Q: What does r²SCAN+D3(BJ) give for L12 TaRh<sub>3</sub>(111) surface (8.9 Å film)?
A: The N(E) within ~0.2 eV of E<sub>F</sub> is 0.959 states/eV per atom.